Computed values

HISS run on N on Si's site with added H near the interface of SiO2 on Si(001), 2.8 Å into the Si from interface 1 (remark: one site in one model; shallow levels aren't counted) finished: stable charge state throughout the Si band gap = 0.00 e